DFT results

NbAu4 (C2/m) / SevenNet-l3i5 (machine-learned potential) / shear modulus (Hill average) 15.34 GPa / Young's modulus (Hill average) 44.51 GPa / highest zone-centre vibration of the computed cell 141.1 cm⁻¹ / Poisson's ratio (Hill average) 0.450 / longitudinal speed of sound in a polycrystal 3.227 km/s / transverse speed of sound in a polycrystal 0.969 km/s